Within MACE-MPA-0 (machine-learned potential), MgMn5S3Se3 in P3m1 (+3% biaxial strain in the (10-10) plane) is found to have a strain energy per atom of 7.938 meV atom⁻¹ and an average in-plane stress (tensile positive) of 1.768 GPa.

A 2D sheet of Fe2 P1 Sb1 Se6 (biaxial in-plane strain ε = +1.5%) was studied in SevenNet-l3i5 (machine-learned potential), where its strain energy per atom equals 2.040 meV atom⁻¹ and its mean in-plane stress (σ_xx + σ_yy)/2 (negative in compression) equals 0.641 N/m.

Within PET-OMAD-S (machine-learned potential), BaSrBi6 in P4/mmm (-1% uniaxial strain along [100]) is found to have a strain energy per atom of 0.348 meV atom⁻¹ and a stress along the uniaxial loading direction (positive for tension) of -0.354 GPa.

Within PET-OMat-S (machine-learned potential), Gd2Sn2O7 in Fd-3m (-4.5% biaxial strain in the (001) plane) is found to have a strain energy per atom of 58.34 meV atom⁻¹ and an average in-plane stress (tensile positive) of -16.24 GPa.